Computed values

PBEsol on HSE06 geometries predicts that a nearest-neighbor N<sub>O</sub>–N<sub>O</sub> pair in alpha-quartz silica [P3<sub>2</sub>21] (charge -1, spin 1/2, about C1 symmetry, nucleus: O with 2 Si at 1.60 to 1.64 Å, 5.05 Å from the atom with the most spin) (remark: HSE06, which gave the structure, may spread the hole too far) has a Fermi contact hyperfine coupling a<sub>iso</sub> of ¹⁷O of -6.22 MHz, an axial component of the ¹⁷O hyperfine tensor, (A∥ − A<sub>iso</sub>)/2 of -1.35 MHz, an electric quadrupole interaction constant eQV_zz/h of O-17 of -5.05 MHz and an atomic spin population (Voronoi partitioning) of 0.009 electrons.